Simulation summary

According to DFT (r2SCAN), Ba1 Cu1 F8 Sr2 (space group P-1) (remark: without LO-TO splitting) has a highest phonon wavenumber at q = 0 (without LO–TO splitting) of 492 cm^-1.